- bare Rh(111) surface, surface Rh atom (bonded to 9 Rh, and to O of the adsorbate; 0.1 Å above the adsorbate-free surface's top heavy atom; one of 2 alike) beside intact adsorbed acetylacetone (enol), coverage 1.01 × 10¹⁴ cm⁻²: r2SCAN on r2SCAN+rVV10 geometries Bader charge on Rh in the ground state 0.09 e, net Bader charge of the core-ionized rhodium atom, core-hole charge included -0.03 e, full span of initial-state Rh 3d5/2 XPS shifts within the set of like atoms (highest − lowest) 0.21 eV